Simulation summary

Calculations on the reaction O-[C4H12NSi]* + HfCl4 → O-HfCl3* + [C4H12NSi]Cl at a full inhibitor layer of bis(dimethylamino)dimethylsilane (bound by SiMe2(NMe2)2 + H* → SiC4H12N* + C2H7N; 1.8 per nm²) on amorphous Al2O3 with 7.2 OH/nm² (10 Pa gas pressure, 1.11 nm² cell) with transition-state theory on rev-vdW-DF2//r²SCAN+rVV10 (remark: not checked against measurements; an unconfirmed saddle; one patch of a glass that a learned potential made; the slab has a lower form; with estimated vibrations) yield a log10 of the rate constant of the reaction from the adsorbed state in s⁻¹ (250 °C) of -5.4. With transition-state theory on rev-vdW-DF2//r²SCAN+rVV10, we obtain for the reaction MoO2Cl2 → MoO2Cl2* (between the inhibitors) at a full inhibitor layer of butyltrihydroxysilane (bound by Si(nBu)(OH)3 → SiC4H11O3* + ½ H2; 5.6 per nm²), less one molecule per cell, on bare TiN(100) slab (10 Pa gas pressure, 1.78 nm² cell) (remark: not checked against measurements; from a constrained structure, not a true saddle; the top may be a constrained point on the way into the layer; with estimated vibrations) a log10 of the rate constant of the reaction from the adsorbed state in s⁻¹ (400 °C) of 8.8. With transition-state theory on HSE06-D3(BJ)//r²SCAN+rVV10, we obtain for the reaction O-H* + MoF6 → O-MoF5* + HF at a full inhibitor layer of butylphosphonic acid (bound by BuPO3H2 + OH* → PC4H10O3* + H2O; 3.4 per nm²) on amorphous SiO2 with 4.1 OH/nm² (10 Pa gas pressure, 1.45 nm² cell) (remark: not checked against measurements; one patch of a glass that a learned potential made; the slab has a lower form; with estimated vibrations) a log10 of the rate constant of the reaction from the adsorbed state in s⁻¹ (400 °C) of -7.8. With transition-state theory on optB88-vdW//r²SCAN+rVV10, we obtain for the reaction [C4H9S]* + Hf(NEtMe)4 → NEtMe* + [C4H9S]Hf(NEtMe)3 (Hf(NEtMe)4 = tetrakis(ethylmethylamido)hafnium) at a full inhibitor layer of butanethiol (bound by BuSH + OH* → C4H9S* + H2O; 3.3 per nm²), less one molecule per cell, on amorphous HfO2 with 6.7 OH/nm² (10 Pa gas pressure, 1.19 nm² cell) (remark: not checked against measurements; an unconfirmed saddle; one patch of a glass that a learned potential made; with estimated vibrations) a log10 of the rate constant of the reaction from the adsorbed state in s⁻¹ (250 °C) of -3.7. Calculations on the reaction HfI4 → HfI3* + I* at a full inhibitor layer of bis(dimethylamino)dimethylsilane (bound by SiMe2(NMe2)2 → SiC4H12N* + C2H6N*; 1.3 per nm²) on bare W(110) (1.48 nm² cell, gas at 10 Pa) with transition-state theory on rev-vdW-DF2//r²SCAN+rVV10 (remark: not checked against measurements; from a constrained structure, not a true saddle; the inhibitors move aside, over an unknown barrier; the rate leaves out the wait in a deeper state, so may be far too fast; the top may be a constrained point on the way into the layer; with estimated vibrations) yield a log10 of the rate constant of the reaction from the adsorbed state in s⁻¹ (250 °C) of 0.8. With transition-state theory on rev-vdW-DF2//r²SCAN+rVV10, we obtain for the reaction Hf(NMe2)4 → Hf(NMe2)3* + NMe2* (Hf(NMe2)4 = tetrakis(dimethylamido)hafnium) on Mo(110)-(2×1)-O (0.5 ML, threefold hollow sites) (10 Pa gas pressure, 1.12 nm² cell) (remark: this method missed its lab check on sticking probabilities; from a constrained structure, not a true saddle; the adsorbed molecule has a nearly broken bond; with estimated vibrations) a log10 of the rate constant of the reaction from the adsorbed state in s⁻¹ (250 °C) of -17.5. With transition-state theory on HSE06-D3(BJ)//r²SCAN+rVV10, we obtain for the reaction O-[C3H9Si]* + Ru(EtCp)2 → O-Ru(EtCp)* + [C3H9Si]EtCp (Ru(EtCp)2 = bis(ethylcyclopentadienyl)ruthenium) at a full inhibitor layer of (dimethylamino)trimethylsilane (bound by SiMe3(NMe2) + H* → SiC3H9* + C2H7N; 2.7 per nm²) on amorphous WO3 with 4.1 OH per nm² (a model of tungsten's native oxide) (1.46 nm² cell, gas at 10 Pa) (remark: not checked against measurements; from a constrained structure, not a true saddle; one patch of a glass that a learned potential made; with estimated vibrations) a log10 of the rate constant of the reaction from the adsorbed state in s⁻¹ (250 °C) of -39.1. Calculations on the reaction [C4H9S]* + AlMe2(OiPr) → Me* + [C4H9S]AlMe(OiPr)* (AlMe2(OiPr) = isopropoxodimethylaluminium) at a full inhibitor layer of butanethiol (bound by BuSH → C4H9S* + ½ H2; 5.7 per nm²), less one molecule per cell, on clean ruthenium (0001) surface (10 Pa gas pressure, 1.57 nm² cell) with transition-state theory on rev-vdW-DF2//r²SCAN+rVV10 (remark: not checked against measurements; from a constrained structure, not a true saddle; the top may be a constrained point on the way into the layer; with estimated vibrations) yield a log10 of the rate constant of the reaction from the adsorbed state in s⁻¹ (250 °C) of 8.6. With transition-state theory on optB88-vdW//r²SCAN+rVV10, we obtain for the reaction Ru(tmm)(CO)3 → Ru(tmm)(CO)2* + CO (Ru(tmm)(CO)3 = tricarbonyl(trimethylenemethane)ruthenium) at a full inhibitor layer of butanethiol (bound by BuSH + OH* → C4H9S* + H2O; 3.1 per nm²), less one molecule per cell, on amorphous Ta2O5 with 4.7 OH/nm² (10 Pa gas pressure, 1.27 nm² cell) (remark: not checked against measurements; an unconfirmed saddle; one patch of a glass that a learned potential made; the slab has a lower form; with estimated vibrations) a log10 of the rate constant of the reaction from the adsorbed state in s⁻¹ (250 °C) of -8.1. With transition-state theory on HSE06-D3(BJ)//r²SCAN+rVV10, we obtain for the reaction [C11H19O2]* + Ru(tmm)(CO)3 → [C11H19O2]Ru(tmm)(CO)2* + CO (Ru(tmm)(CO)3 = tricarbonyl(trimethylenemethane)ruthenium) at a full inhibitor layer of 2,2,6,6-tetramethyl-3,5-heptanedione (enol) (bound by Hthd + NH2* → C11H19O2* + NH3; 1.7 per nm²), less one molecule per cell, on a-Si3N4 with 4.3 NH2/nm² and 4.3 NH/nm² (10 Pa gas pressure, 1.16 nm² cell) (remark: not checked against measurements; an unconfirmed saddle; its edge-sharing tetrahedra may be unusually reactive; one patch of a glass that a learned potential made; the reference layer relaxed to a lower form; the slab has a lower form; with estimated vibrations) a log10 of the rate constant of the reaction from the adsorbed state in s⁻¹ (250 °C) of -8.6. With transition-state theory on optB88-vdW//r²SCAN+rVV10, we obtain for the reaction MoOF4 → MoF4* + O* on clean cobalt (0001) surface (10 Pa gas pressure, 0.84 nm² cell) (remark: r2SCAN+rVV10 missed its lab check on sticking probabilities; a higher saddle may lie on the way; a lower path may exist; a structure isn't fully relaxed; the adsorbed molecule has a nearly broken bond; with estimated vibrations) a log10 of the rate constant of the reaction from the adsorbed state in s⁻¹ (250 °C) of 5.8. Calculations on the reaction O-[C5H13O2Si]* + HfCl4 → O-HfCl3* + [C5H13O2Si]Cl* at a full inhibitor layer of trimethoxy(propyl)silane (bound by Si(nPr)(OMe)3 + H* → SiC5H13O2* + CH4O; 2.0 per nm²), less one molecule per cell, on amorphous TiO2 with 4.1 OH/nm² (10 Pa gas pressure, 1.46 nm² cell) with transition-state theory on optB88-vdW//r²SCAN+rVV10 (remark: not checked against measurements; one patch of a glass that a learned potential made; with estimated vibrations) yield a log10 of the rate constant of the reaction from the adsorbed state in s⁻¹ (250 °C) of -0.4. Calculations on the reaction TiI4 → TiI3* + I* (opening one of the surface's Si-Si bonds) on Si(100)-(2×1), with one H on each dimer atom (1.18 nm² cell, gas at 10 Pa) with transition-state theory on HSE06-D3(BJ)//r²SCAN+rVV10 (remark: r2SCAN+rVV10 missed its lab check on sticking probabilities; with estimated vibrations) yield a log10 of the rate constant of the reaction from the adsorbed state in s⁻¹ (250 °C) of 0.3. With transition-state theory on optB88-vdW//r²SCAN+rVV10, we obtain for the reaction Ru(EtCp)2 → Ru(EtCp)* + EtCp* (Ru(EtCp)2 = bis(ethylcyclopentadienyl)ruthenium) at a full inhibitor layer of butylphosphonic acid (bound by BuPO3H2 → PC4H10O3* + ½ H2; 5.4 per nm²), less one molecule per cell, on clean copper (111) surface (10 Pa gas pressure, 1.48 nm² cell) (remark: not checked against measurements; a surface atom is drawn up, over an unknown barrier; from a constrained structure, not a true saddle; the inhibitors move aside, over an unknown barrier; the reference layer relaxed to a lower form; with estimated vibrations) a log10 of the rate constant of the reaction from the adsorbed state in s⁻¹ (250 °C) of -19.1.